Calculated properties

amorphous In-Ga-Zn oxide (In:Ga:Zn = 2:3:1), Ga atom (bonded to 5 O at 1.85 to 2.03 Å), defect-free, quenched sample 3 | r2SCAN with semicore states (remark: such values missed their lab check; a learned potential made the glass) | C_Q (e²qQ/h) of ⁷¹Ga 22.0 MHz
amorphous indium-gallium oxide (2:1 In:Ga), Ga atom (bonded to 5 O; to 4 O without the defect; 2.42 Å from the defect) at interstitial H (charge -1; as a hydroxyl; nearest metals In at 2.4 Å, Ga at 2.4 Å, In at 2.6 Å, In at 2.6 Å and In at 3.1 Å) | HSE06 on r2SCAN geometries (remark: such values missed their lab check; a learned potential made the glass; metals trap two of the electrons, and in HSE06 such forms are almost never as stable as charge +1; includes a lasting rearrangement of the glass) | C_Q (e²qQ/h) of ⁷¹Ga 18.9 MHz